Simulation summary

| Crystal | Space group | Theory | Energy relative to the P3m1 structure [meV/atom] |
|---|---|---|---|
| SiC | P6₃/mmc | PET-OMAD-S (machine-learned potential) | 725.0 |